Calculated properties

TiC/AlN/GaN heterostructure with a 14-monolayer AlN barrier under +0.5% strain by PBEsol (remark: planes in order from the GaN) => sheet carrier density 22.4 10¹²/cm², mean energy barrier height 1.91 eV, minimum nitride-plane buckling Δz_min 0.56 Å, electron gas depth 11.5 Å, intersubband spacing 0.323 eV
TiN/(AlN)_11/GaN structure at ε = −1.5% with In in atomic plane 2 of the channel by PBE (remark: planes in order from the GaN) => sheet carrier density 25.2 10¹²/cm², minimum nitride-plane buckling Δz_min 0.59 Å, electron gas depth 3.76 Å, intersubband spacing 0.977 eV